First-principles data

Calculations on rhombohedral Hf2ZrB4N (R-3m) with DFT-r2SCAN yield a density of 10.00 g/cm³, an energy above competing phases of 47 meV/atom, a cohesive energy of 7.24 eV/atom and a states at Fermi level of 0.18 per eV per atom. Calculations on 1T-HfS2 with r2SCAN+rVV10 yield a shear modulus of 27 GPa and a Young's modulus of 66 GPa. Calculations on Ti4Be5Si3 (Pmn21) with DFT-r2SCAN yield a net magnetic moment of 0.00 μB/atom. Calculations on monoclinic TiB2O5 (P2_1/c) with DFT-r2SCAN yield a formation energy of -2.75 eV/atom.